First-principles data

Ca2MgAu2Al3 in Cm / r²SCAN / resistivity times mean free path along worst axis: 21.8 ×10⁻¹⁶ Ω m²
Y4PdPt3 in Pm / r²SCAN / resistivity times mean free path along worst axis: 24.6 ×10⁻¹⁶ Ω m²